DFT results

crystal; space group; system; method; remark; result
gaseous Ir(hfac)(C2H4)2; -; name: bis(ethylene)(hexafluoroacetylacetonato)iridium; ωB97M-V//ωB97X-D3(BJ); -; "change in the cation's energy on relaxing from the neutral's geometry -0.19 eV; change in the anion's energy on relaxing from the neutral's geometry -0.37 eV"
the gas-phase dissociative ionization e⁻ + TeMe(SMe) → Te(SMe) + CH3⁺ + 2 e⁻; -; -; ωB97M-V//ωB97X-D3(BJ); not checked against measurements; thermochemical threshold energy at 0 K 11.88 eV
gas-phase dissociative ionization e⁻ + TiF4(PMe3) → TiF3(PMe3)⁺ + F + 2 e⁻; -; -; r2SCAN-D4//ωB97X-D3(BJ); not checked against measurements; thermochemical threshold energy at 0 K 11.86 eV
amorphous InGaZnO4 (cooled at 270 K/ps); -; "In atom (bonded to 6 O; 3.95 Å from the defect) at interstitial H (charge -1; as a hydroxyl; nearest metals Ga at 2.5 Å, Ga at 2.6 Å, Zn at 2.6 Å, In at 2.7 Å and Ga at 2.8 Å)"; DFT (r2SCAN); "not checked against measurements; a learned potential made the glass; it may ionize in a larger cell; metals trap two of the electrons, and in HSE06 such forms are almost never as stable as charge +1; includes a lasting rearrangement of the glass; without the cell's charged background, about 0.2 eV higher per unit of positive charge; with the core hole its sign may differ"; "initial-state In 1s binding-energy shift (relative to its element's mean in the defect-free film) 0.11 eV; initial-state In 1s binding-energy shift (relative to the same atom without the defect) -0.09 eV"
amorphous In-Ga oxide (In:Ga = 3:1); -; "Ga atom (bonded to 5 O; 2.69 Å from the defect) at an O vacancy holding one H (charge -1; as H on metal; the missing O was bonded to 3 In and 1 Ga; nearest metals Ga at 1.3 Å, In at 1.7 Å, In at 2.6 Å, In at 2.6 Å and In at 3.7 Å)"; HSE06 on r2SCAN geometries; "such values missed their lab check; a learned potential made the glass; metals trap two of the electrons, and in HSE06 such forms are almost never as stable as charge +1; the sign means little, as η is near 1"; quadrupole coupling C_Q of ⁷¹Ga 16.2 MHz
dissociation of gaseous RhH(CO)4 into RhH(CO)3 and CO; -; -; ωB97M-V//ωB97X-D3(BJ); not checked against measurements; bond dissociation energy at 0 K 0.67 eV
Rh(211) with adsorbed CHCH2CCCH; -; -; rev-vdW-DF2; -; "net Bader charge on the adsorbate -0.66 e; work function change on adsorption (one adsorbate per 1.07 nm²) -0.48 eV; highest harmonic wavenumber of the adsorbate 2942 cm-1"
CH3Cl on the Al-terminated (110) surface of Al3Ti; -; -; rev-vdW-DF2; -; "zero-point energy change on adsorption 0.02 eV; net Bader charge on the adsorbate -0.06 e; work function change on adsorption (one adsorbate per 1.4 nm²) -0.39 eV; highest harmonic wavenumber of the adsorbate 3090 cm-1"
clean Si(001)-(2×1) surface; -; "band of the scissor of SiH2 bonded to Si (mixed with the scissor of SiH2 bonded to two Si; one mode per cell) at the reacting site after the step Si2H6(g) → Si2H5* + H* (at the two atoms of one dimer (bare Si and bare Si)), slab model with a cell area of 2.4 nm²"; rev-vdW-DF2; the product may have lower forms; harmonic wavenumber 866 cm-1
cyclo[CCCH2CH2CCCH2CH]* on Ir(211); -; -; rev-vdW-DF2; -; "net Bader charge on the adsorbate -0.65 e; work function change on adsorption (one adsorbate per 1.09 nm²) -0.79 eV; highest harmonic wavenumber of the adsorbate 2991 cm-1"
monoclinic HfO2; P21/c; S–vacancy complex (S_O–V_O), charge +2, on the O site with 3 Hf at 2.04 to 2.14 Å, atom: O with 4 Hf at 2.12 to 2.33 Å, 2.3 Å from the defect; r2SCAN ΔSCF; such values missed their lab check; "core-level O 1s binding-energy shift (relative to the same site in the perfect crystal) 0.81 eV; core-level O 1s binding-energy shift (relative to the mean over O's sites in the perfect crystal) 1.05 eV; initial-state part of the O 1s shift (relative to the same site in the perfect crystal) 0.87 eV; final-state (screening) part of the O 1s shift (relative to the same site in the perfect crystal) -0.06 eV"
gaseous As2⁺; -; doublet, cation of: diarsenic; ωB97X-D3(BJ); -; "Hirshfeld charge on each As atom 0.50 e; Hirshfeld spin population on each As atom 0.50"